crystal & space group & theory & result \\
\hline
intermetallic Ti$_{3}$Ru$_{4}$Ir$_{2}$Al$_{3}$ & P$\bar{3}$m1, no. 164 & MACE-MPA-0 (machine-learned potential) & lowest zone-centre optic mode frequency (negative when imaginary) 98.82 cm^-1 \\
Ge$_{2}$Ni$_{3}$Ru$_{3}$Si$_{2}$ & Cm, no. 8 & r2SCAN+rVV10 & DOS near E$_{F}$ (about ±0.2 eV) 0.648 states/eV per atom \\